DFT results

SiH2(NEt2)2 adsorbed on α-cristobalite SiO2(101) with 4.9 F per nm², coverage 0.61 per nm², intact
functional: r2SCAN+rVV10
shortest nonbonded distance from adsorbate H to surface Si: 2.97 Å